[DFT-LDA] ZrSc2B6 (R-3m): D(E) averaged from about 0.4 eV below to about 0.4 eV above E_F = 0.254 states/eV per atom, VRH shear modulus G = 228.8 GPa, aggregate Young's modulus Y (VRH) = 514.3 GPa, ω_max(Γ) of the simulation cell = 827.6 cm-1, formation energy referenced to the P6/mmm phases of ZrB₂ and ScB₂ = -0.597 meV/atom, ν (Hill average) = 0.124